formula; system; method; remark; result
cation-codoped polar orthorhombic HfO₂ containing Sc (6.25% of cation sites) and P (6.25% of cation sites); fully relaxed, one Hf₂₈Sc₂P₂O₆₄ special quasirandom structure (SQS), single-domain, x_1 along the long axis and x_3 along P, with P referenced to fluorite; r2SCAN+rVV10; not checked against measurements; "elastic constant C11 298 GPa; elastic constant C22 358 GPa; elastic constant C33 374 GPa; elastic constant C23 134 GPa; elastic constant C13 104 GPa; elastic constant C12 120 GPa"
polar orthorhombic (Pca21) HfO2 with C on 3.12% of the anion sites and compensating vacancies on 3.12% of the O sites; stress-free, Hf32C2O60 cell, single domain, axis 1 the long one and 3 along the polarization as counted from fluorite; DFT (r2SCAN); not checked against measurements; "elastic constant C11 386 GPa; elastic constant C22 398 GPa; elastic constant C33 400 GPa; elastic constant C23 132 GPa; elastic constant C13 115 GPa; elastic constant C12 151 GPa"
polar orthorhombic (Pca21) ZrO2 with Na on 6.25% of the cation sites and compensating vacancies on 4.69% of the O sites; stress-free, one quasi-random Zr30Na2O61 cell, single domain, axis 1 the long one and 3 along the polarization as counted from fluorite; r2SCAN+rVV10; not checked against measurements; "elastic constant C11 329 GPa; elastic constant C22 340 GPa; elastic constant C33 351 GPa; elastic constant C23 120 GPa; elastic constant C13 107 GPa; elastic constant C12 132 GPa"
cation-codoped polar orthorhombic HfO₂ containing Ca (3.12% of cation sites) and Ta (6.25% of cation sites); fully relaxed, one Hf₂₉Ta₂CaO₆₄ special quasirandom structure (SQS), single-domain, x_1 along the long axis and x_3 along P, with P referenced to fluorite; DFT (r2SCAN); not checked against measurements; "elastic constant C11 372 GPa; elastic constant C22 406 GPa; elastic constant C33 399 GPa; elastic constant C23 130 GPa; elastic constant C13 107 GPa; elastic constant C12 142 GPa"
vacancy-compensated Gd-doped Pca2₁ ZrO₂, Gd on 12.5% of cation sites and vacancies on 3.12% of O sites; (001) layer strained biaxially by +2%, random alloy modelled by a single Zr₂₈Gd₄O₆₂ SQS, no domain walls, long axis as 1 and polarization direction as 3, fluorite taken as the nonpolar reference; DFT-LDA; "not checked against measurements; a more distorted form of the stress-free polar phase is lower"; "elastic constant C11 303 GPa; elastic constant C22 341 GPa; elastic constant C33 336 GPa; elastic constant C23 122 GPa; elastic constant C13 112 GPa; elastic constant C12 110 GPa"
wurtzite ZnO alloyed with Ca at 50% of the cation sites; σ = 0, monodomain, single SQS configuration, Zn₂₄Ca₂₄O₄₈; DFT-LDA; not checked against measurements; "elastic constant C11 154 GPa; elastic constant C12 118 GPa; elastic constant C13 87 GPa; elastic constant C33 100 GPa; elastic constant C44 46 GPa"
cation-codoped polar orthorhombic ZrO₂ containing Sc (12.5% of cation sites) and W (6.25% of cation sites); fully relaxed, one Zr₂₆Sc₄W₂O₆₄ special quasirandom structure (SQS), single-domain, x_1 along the long axis and x_3 along P, with P referenced to fluorite; DFT (r2SCAN); not checked against measurements; "elastic constant C11 287 GPa; elastic constant C22 353 GPa; elastic constant C33 360 GPa; elastic constant C23 111 GPa; elastic constant C13 74 GPa; elastic constant C12 101 GPa"
wurtzite Zn₀.₆₇Mg₀.₃₃O alloyed with Be at 4.17% of the cation sites; σ = 0, monodomain, single SQS configuration, Zn₃₀Mg₁₆Be₂O₄₈; hybrid DFT (HSE06); not checked against measurements; "elastic constant C11 213 GPa; elastic constant C12 114 GPa; elastic constant C13 101 GPa; elastic constant C33 202 GPa; elastic constant C44 49 GPa"
polar orthorhombic (Pca21) Hf0.75Zr0.25O2 with Ga on 12.5% of the cation sites and compensating vacancies on 3.12% of the O sites; stress-free, one quasi-random Hf21Zr7Ga4O62 cell, single domain, axis 1 the long one and 3 along the polarization as counted from fluorite; DFT (PBEsol); not checked against measurements; "elastic constant C11 306 GPa; elastic constant C22 352 GPa; elastic constant C33 356 GPa; elastic constant C23 122 GPa; elastic constant C13 93 GPa; elastic constant C12 119 GPa"
wurtzite ZnO alloyed with Cd at 8.33% of the cation sites; (0001)-oriented film at +1% biaxial strain, single Zn₄₄Cd₄O₄₈ special quasirandom structure, monodomain; DFT-LDA; not checked against measurements; "elastic constant C11 210 GPa; elastic constant C12 131 GPa; elastic constant C13 117 GPa; elastic constant C33 204 GPa; elastic constant C44 37 GPa"
cation-codoped polar orthorhombic Hf₀.₅Zr₀.₅O₂ containing Sr (3.12% of cation sites) and W (3.12% of cation sites); fully relaxed, one Hf₁₅Zr₁₅SrWO₆₄ special quasirandom structure (SQS), single-domain, x_1 along the long axis and x_3 along P, with P referenced to fluorite; DFT (r2SCAN); not checked against measurements; "elastic constant C11 301 GPa; elastic constant C22 379 GPa; elastic constant C33 368 GPa; elastic constant C23 122 GPa; elastic constant C13 85 GPa; elastic constant C12 116 GPa"